We ran B1WC on Cs₂NaMnH₆ (space group #164) ((0001) plane strained biaxially by +3%, remaining dimensions unchanged) and found that its net spin moment is 0.20 Bohr magnetons per atom.

When V2InO6 (space group C2/m) is calculated with optB88-vdW, the DOS within ~0.2 eV of EF is 0.331 states/eV per atom, the spin polarisation near the Fermi level is 94.81 % and the highest spin magnetic moment among all atomic sites is 0.492 Bohr magnetons.

When C₄H₄Cl₂ (space group #2) is calculated with sX-LDA, the theoretical band gap Eg is 3.24 eV.

We ran optB86b-vdW on Ta2WSi3C6 (space group P3m1) and found that its theoretical band gap Eg is 0.00 eV.

We ran r2SCAN on Ta2Pt2GeSi (space group Pmc21) (on the lattice of Ta2Ni2GeSi) and found that its mean nearest-neighbour distance is 2.377 angstrom and its average distance from the Pt site to its 4 nearest neighbors is 2.366 angstrom.

When Hf₂Ti₂Al₃ (space group #191) (ε_[1-100] = +3%, uniaxial) is calculated with r2SCAN, the DOS within ~0.2 eV of EF is 0.440 states/eV per atom, the energy difference ΔE with respect to the unstrained lattice is 10.61 meV atom⁻¹ and the tension-positive uniaxial stress is 6.468 GPa.

When NbMo₂Se₄Te₂ (space group #156) is calculated with HSE06 (remark: doubtful: it includes the strain energy of another functional's geometry), the formation energy is -0.66 eV atom⁻¹.

We ran optPBE-vdW on Co₃Zn₂ (space group #123) (remark: doubtful) and found that its DOS within ~0.2 eV of EF is 1.423 states/eV per atom and its spin polarisation near the Fermi level is -76.13 %.